Computed values

With DFT (r2SCAN), we obtain for an O atom (bonded to 2 In and 1 Zn; 3.27 Å from the defect) at interstitial H (charge +1; as a hydroxyl; nearest metals Ga at 2.5 Å, In at 2.6 Å, In at 2.7 Å, In at 2.9 Å and Ga at 2.9 Å) in amorphous InGaZnO4 (remark: not checked against measurements; a learned potential made the glass; includes a lasting rearrangement of the glass; without the cell's charged background, about 0.2 eV higher per unit of positive charge; with the core hole its sign may differ) an initial-state O 1s binding-energy shift (relative to its element's mean in the defect-free film) of -0.26 eV and an initial-state O 1s binding-energy shift (relative to the same atom without the defect) of -0.13 eV.
Calculations on the reaction O-H* + RuCp2 → O-Ru(C5H5)* + CpH (RuCp2 = bis(cyclopentadienyl)ruthenium) on amorphous SiO2 with 4.1 OH/nm² (cell footprint 1.45 nm², gas pressure set to 10 Pa) with transition-state theory on rev-vdW-DF2//r2SCAN+rVV10 (remark: this method missed its lab check on sticking probabilities; one patch of a glass that a learned potential made; the reference surface relaxed to a lower form; the slab has a lower form) yield a log10 of the reaction probability per collision (250 °C) of -14.6.